First-principles data

According to DFT-HSE06, Heusler FeCo2Ge (-0.8% [111] uniaxial strain) has a DOS near EF (about ±0.2 eV) of 0.117 states/eV per atom, a near-EF spin polarization of 99.93 %, a maximum atom-resolved spin moment of 3.309 μ_B, a strain-induced change in total energy of 0.744 meV atom⁻¹ and a uniaxial stress (+ tensile, − compressive) of -2.671 GPa.

According to DFT-HSE06, Sc4In2C in I4/mmm, No. 139 (using the Sc4In2O cell parameters) has a DOS near EF (about ±0.2 eV) of 0.818 states/eV per atom.